First-principles data

Crystal; Space group; System; Theory; Ionization potential [eV]
In2Ga2AsSb3; P3m1; (11-20) surface, 4.4 Å film; LDA; 5.31
ordered Sc0.2In0.8N; #87; (100)-oriented surface, slab thickness = 14.6 Å; PBEsol; 4.39